Calculated properties

the reaction Ta(CH3O)5(NH3)* → Ta(CH3O)4(NH3)* + CH3O* on N-terminated ε-TaN(10-11) | rev-vdW-DF2 (remark: the barrier may be too low, as DFT didn't follow the whole path) | d(Ta–O) at the transition state for the bond being cleaved 2.73 angstrom | rigid-slab imaginary frequency at the first-order saddle point, given as a positive number 30 cm-1 | net adsorbate charge at the transition state from Bader analysis -0.56 e | zero-point energy correction to the forward activation energy -0.02 eV